Simulation summary

crystal & symmetry & measured & method & result \\
\hline
orthorhombic Sc$_2$Mo$_3$O$_{12}$ & Pbcn & - & HSE06 & optical permittivity ε$_{opt}$ 2.95; frequency of the softest optical mode at the Brillouin-zone center 43 cm^-1; wavenumber of the highest vibrational mode at the Brillouin zone center with TO–LO splitting 1034 cm^-1 \\
monoclinic GeSeS & P2$_1$/c & - & r2SCANh & optical permittivity ε$_{opt}$ 4.90; frequency of the softest optical mode at the Brillouin-zone center 50 cm^-1; wavenumber of the highest vibrational mode at the Brillouin zone center with TO–LO splitting 415 cm^-1 \\
triclinic CdGe$_2$O$_5$ & P-1 & - & r2SCAN & optical permittivity ε$_{opt}$ 3.88; frequency of the softest optical mode at the Brillouin-zone center 69 cm^-1; wavenumber of the highest vibrational mode at the Brillouin zone center with TO–LO splitting 869 cm^-1; average polar-mode frequency ⟨ω⟩ 154 cm^-1 \\
tetragonal KInTe$_2$ & I4/mcm & - & HSE06 & optical permittivity ε$_{opt}$ 6.30; frequency of the softest optical mode at the Brillouin-zone center 52 cm^-1; wavenumber of the highest vibrational mode at the Brillouin zone center with TO–LO splitting 189 cm^-1 \\
monoclinic Gd$_2$Mo$_3$O$_{12}$ & C2/c & - & HSE06, on the structure from r2SCAN+U+rVV10 & optical permittivity ε$_{opt}$ 3.95 \\
cubic TiSb$_{12}$O$_{20}$ & I23 & - & r2SCANh & optical permittivity ε$_{opt}$ 5.41; frequency of the softest optical mode at the Brillouin-zone center -73 cm^-1; wavenumber of the highest vibrational mode at the Brillouin zone center with TO–LO splitting 733 cm^-1 \\
CdNpO4 & Cmmm & - & HSE06, on the structure from r2SCAN & optical permittivity ε$_{opt}$ 4.58 \\
MgAl$_2$O$_4$ spinel & - & electronic permittivity = 3 (from n squared) & PBE0 & optical permittivity ε$_{opt}$ 2.86; frequency of the softest optical mode at the Brillouin-zone center 267 cm^-1; wavenumber of the highest vibrational mode at the Brillouin zone center with TO–LO splitting 860 cm^-1 \\